DFT results

BEEF-vdW gives Bi2HfO4F2 (space group I4/mmm) (compare: mixture) an energy of formation ΔE_f at the BEEF-vdW level of -2.368 eV/atom, a BEEF-vdW ensemble spread in E_form of 0.229 eV/atom, an ensemble error estimate for the energy with respect to the mixture of competing phases of 12 meV per atom and a proportion of ensemble members predicting it to be more stable than the competing-phase mixture of 0.0 %.
r²SCAN predicts that CeMn2Ge2N (space group No. 123) has a ρ_calc of 7.23 g/cc, an E_compound − E_competing phases of 42 meV per atom, an atomization energy per atom of 4.50 eV/atom and a DOS at E_F of 0.45 per eV per atom.
r²SCAN gives TiHg (space group No. 123) a bulk modulus B_0 of 115 GPa.
rev-vdW-DF2 gives GeAsF7 (space group No. 160) a ρ_calc of 2.80 g/cc and an E_compound − E_competing phases of 18 meV per atom.